Crystal, Space group, Case, Functional, Remark, Result, experiment
(111)-oriented LaSe₂ surface, P4/nmm, "top layer La, then Se", r²SCAN+rVV10, -, surface energy per unit area 0.62 J/m^2, -
Ag₂MgSnS₄, I4̄, Mn atom occupying a Sn lattice site (MnSn), HSE06, -, charge-state transition level (0/−1) referenced to the VBM 0.66 eV; charge-state transition level (0/−1) under the CBM 1.27 eV; charge-state transition level (−1/−2) referenced to the VBM 1.30 eV; charge-state transition level (−1/−2) under the CBM 0.63 eV, -
(213̄0)-oriented 6H-ZnS surface, -, "top layer a half layer of ZnS, then ZnS, from the bulk band edges", HSE06, -, ionization potential 6.80 eV, ZnS (phase not stated): ionisation energy = 7.5 eV (photothreshold)
K₃AlP₂, P1̄, P self-interstitial (Pᵢ), r²SCAN+rVV10 with HSE06 band edges, further charges may be stable, charge-state transition level (0/−1) referenced to the VBM 0.79 eV; charge-state transition level (0/−1) under the CBM 0.61 eV, -